Computed values

Within r²SCAN+rVV10, the reaction SiH2(g) + CH3* → CH2(SiH3)* (insertion in a surface bond) at a surface C atom at a step's edge on stepped 4H-SiC(0001) surface with bilayer steps, H-terminated except at the reaction site (H adsorbed on a neighbouring C atom, 2.62 nm² slab cell) is found to have a length of the new Si-C bond in the product of 1.90 Å and a length of the new Si-H bond in the product of 1.48 Å.